DFT results

1. Ta2MnCuPt12 [#139], -0.5% biaxial strain in the (001) plane: PET-OMat-S (machine-learned potential) strain energy 0.655 meV atom⁻¹, average in-plane stress (tensile positive) -1.377 GPa